Calculated properties

TiO2 (rutile) ((101) film clamped to the lattice of SnO2, space group Pc, the ideal rutile cell's axes) was studied in DFT-PBEsol (remark: not checked against measurements), where its lattice constant a equals 4.754 Å, its lattice constant b equals 4.769 Å, its lattice constant c equals 2.929 Å, its volume per formula unit equals 33.12 Å³ and its largest deviation of a cell angle from 90° equals 3.9 degrees. The reaction Mo(CO)3(cht·H)* + H2 → Mo(CO)2(cht·H)(H2)* + CO on amorphous SiO2 with 4.1 OH per nm², carrying the product of O-H* + Mo(cht)(CO)3 → O-Mo(CO)3(cht·H)* (1.45 nm² cell) was studied in r2SCAN+rVV10 (remark: not checked against measurements; from a constrained structure, not a true saddle; one patch of a glass that a learned potential made; the slab has a lower form), where its activation barrier (from the adsorbed state) equals 1.21 eV and its transition-state energy (relative to the separated reactants) equals 1.06 eV.